DFT results

With HSE06, we obtain for a neutral Ca-on-In antisite (5-fold site) in Ca2Zn4In3Ga (P-4m2) (30-atom cell, from the pure elements) (remark: doubtful: it includes the strain energy of another functional's geometry) a formation energy of 0.8 eV. With PBEsol, we obtain for a neutral H interstitial defect in tetragonal Sc₄BiSb₂ (I4̄2d, No. 122) (supercell size: 28 atoms, reference: pure elements) a formation energy of -0.4 eV. With LDA, we obtain for a neutral Mg monovacancy (next to 4 S) in monoclinic Mg₃Cd₃S₅Te (Cm, No. 8) (supercell size: 36 atoms, reference: pure elements) (remark: doubtful: it includes the strain energy of another functional's geometry) a formation energy of 5.6 eV. With r2SCAN, we obtain for a neutral Pt-on-Ge antisite (next to 1 Ni and 8 Pt) in monoclinic Pt₅NiGe₃ (Cm, No. 8) (supercell size: 27 atoms, reference: pure elements) a formation energy of 1.6 eV. With PBEsol, we obtain for a neutral Au-on-Ti antisite (next to 4 Au and 8 Ti) in tetragonal Ti₄AuAg (P4/mmm, No. 123) (supercell size: 24 atoms, reference: pure elements) a formation energy of 0.3 eV. With PBEsol, we obtain for a neutral Mn-on-Sb antisite (4-fold site) in CaMnSb2 (P4/nmm) (32-atom cell, from the pure elements) (remark: not the ground state; doubtful: it relaxed to a cell whose proportions differ from the given one's by over 8%) a formation energy of 2.8 eV. Calculations on a neutral As vacancy (site 2 of 3) in Zr2CuAs4 (P-4m2) (28-atom cell, from the pure elements) with r2SCAN (remark: doubtful) yield a formation energy of 0.3 eV. Calculations on a neutral Sb vacancy in YCu2Sb2S2O4 (I4/mmm) (44-atom cell, from the pure elements) with r2SCAN+D3(BJ)-ATM+SOC (remark: doubtful: it includes the strain energy of another functional's geometry) yield a formation energy of 2.7 eV. With PET-OMAD-S (machine-learned potential), we obtain for a neutral N interstitial defect in hexagonal Mo₄AlGeC₂ (P6̄m2, No. 187) (supercell size: 32 atoms, reference: pure elements) a formation energy of -1.0 eV. With r2SCAN, we obtain for a neutral Ca monovacancy in tetragonal Ca₂Au₃Zn₄Sn (P4̄m2, No. 115) (supercell size: 30 atoms, reference: pure elements) a formation energy of 3.0 eV. Calculations on a neutral Na vacancy in Na2Ga2SSe3 (C2) (48-atom cell, from the pure elements) with PBEsol+D3 (remark: doubtful: it includes the strain energy of another functional's geometry) yield a formation energy of 3.3 eV. Calculations on a neutral Ag vacancy (site 2 of 2) in Sc3PdAg3O8 (C2/m) (30-atom cell, from the pure elements) with PBEsol yield a formation energy of 1.2 eV. Calculations on a neutral Zn monovacancy (next to 1 Co, 1 Mg and 12 Zn) in triclinic MgCoZn₁₁ (P1̄, No. 2) (supercell size: 26 atoms, reference: pure elements) with PBEsol (remark: doubtful: a label or description may not fit the structure that was computed) yield a formation energy of 0.6 eV. With PBEsol, we obtain for a neutral S monovacancy (next to 3 Cd and 1 Mg) in monoclinic Mg₃Cd₃S₄Te₂ (Pm, No. 6) (supercell size: 24 atoms, reference: pure elements) a formation energy of 2.8 eV. With PET-OMat-S (machine-learned potential), we obtain for a neutral Y monovacancy in trigonal YSc₂S₃ (P3̄m1, No. 164) (supercell size: 24 atoms, reference: pure elements) a formation energy of 0.9 eV. With HSE06, we obtain for a neutral Rh self-interstitial in cubic ZrRhAs (F4̄3m, No. 216) (supercell size: 24 atoms, reference: pure elements) (remark: doubtful: it includes the strain energy of another functional's geometry) a formation energy of 1.7 eV.